Calculated properties

Task: estimate the PET-OMat-S (machine-learned potential) result for Cu3AuAg in C2/c.
Answer: cell volume per atom 14.3 Å³/atom

Task: estimate the PET-OMAD-S (machine-learned potential) result for CaHg2Zn2Se5 in I-4m2 (remark: without LO-TO splitting).
Answer: highest phonon wavenumber at q = 0 (without LO–TO splitting) 265 1/cm

Q: What does HSE06 give for KOsF6 (potassium hexafluoroosmate(V)) in R-3?
A: The max. atomic spin moment ms is 1.726 μB.

Task: estimate the r2SCAN result for BiSb3O6 in Pc.
Answer: avg. distance from Bi to its 5 NNs 2.307 Å and avg. distance from Sb to its 5 NNs 2.241 Å

Q: What does PET-OMat-S (machine-learned potential) give for KNa2Au3SbP in R3m (-1.6% (0001) biaxial strain)?
A: The E_strained − E_unstrained is 1.882 meV atom⁻¹ and the average in-plane normal stress (+ tensile, − compressive) is -0.736 GPa.

Q: What does PBEsol give for Ta3MoV2C6 in P4mm?
A: The ΔEf is -0.47 eV per atom.

Q: What does PET-OMAD-S+D3(BJ) (machine-learned potential) give for Ba4P2ClBr in P2/m?
A: The bulk modulus B0 is 32 GPa.

Q: What does evGW0@r2SCAN give for Sn2PbGe3Te6 in P1?
A: The calculated band gap Eg is 0.35 eV.

Q: What does GW (G0W0@HSE06) give for Mg2CdZnO4 in R3m?
A: The calculated band gap Eg is 3.73 eV.

Q: What does r2SCAN+D3(BJ) give for Y2Sc3In2N7 in R3m?
A: The directional harmonic mean hole mass ⟨1/mh*⟩⁻¹ is 0.463 m₀.

Q: What does r2SCAN+D3(BJ) give for La4CuIn3 in Pmm2 (uniaxial [010] strain of +1%, laterally clamped)?
A: The calculated band gap Eg is 0.00 eV.

Task: estimate the HSE06 result for Hf2Ge in I4/mcm (ε_[110] = +1%, uniaxial) (remark: without LO-TO splitting).
Answer: highest phonon wavenumber at q = 0 (without LO–TO splitting) 251 1/cm

Q: What does r2SCAN give for SrAg2Sn3 in P6/mmm?
A: The cell volume per atom is 26.4 Å³/atom.

Task: estimate the HSE06 result for Sc6YBiO12 in R-3.
Answer: cell volume per atom 12.9 Å³/atom

Task: estimate the r2SCAN result for Sc2InAlN4 in Pm (uniaxial [010] strain of +2%, laterally clamped).
Answer: ε(0) 12.7

Q: What does PBEsol give for SrZnO2 (strontium zinc oxide) in R-3m (+1% (10-10) biaxial strain)?
A: The lowest ω_opt(Γ) (< 0 if imaginary) is 116.4 1/cm, the one-third of the trace of the high-frequency dielectric tensor is 3.439 and the isotropically averaged refractive index n(λ → ∞) is 1.855.

Q: What does r2SCAN give for Ca3Cd2Cu2As4 in P-3m1 (-0.75% (11-20) biaxial strain)?
A: The a-axis length is 4.243 Å, the lattice parameter c is 15.03 Å, the density is 5.438 g cm⁻³, the nearest-neighbor distance averaged over all atoms is 2.678 Å, the distance from cadmium to the closest atom in its first coordination shell is 2.646 Å and the distance from cadmium to the furthest atom in its first coordination sphere is 3.106 Å.

Task: estimate the evGW0@r2SCAN result for CsRbLi2HfSe4 in P2.
Answer: calculated band gap Eg 4.57 eV

Task: estimate the LDA result for Ba2ZrS2Te2 in I4/mmm (remark: doubtful: it includes the strain energy of another functional's geometry).
Answer: ΔEf -1.82 eV per atom

Q: What does PBEsol+U give for LiFeI4 in I-4 (remark: not the ground state)?
A: The magnetization M is 0.83 μB/atom.

Task: estimate the HISS result for YNi4Cu in F-43m.
Answer: bulk modulus B0 151 GPa

Task: estimate the PBEsol result for LaPtGa2Al in Imm2.
Answer: electrical resistivity at 300 K 29.0 uOhm cm

Q: What does SevenNet-l3i5 (machine-learned potential) give for Ta3Cu2 in I4/mmm (at the lattice parameters of V3Cu2) (remark: doubtful: it relaxed to a cell whose proportions differ from the given one's by over 8%; without LO-TO splitting)?
A: The highest phonon wavenumber at q = 0 (without LO–TO splitting) is 280 1/cm.

Task: estimate the r2SCAN result for RbCu3Se2 in P-3m1.
Answer: cell volume per atom 27.1 Å³/atom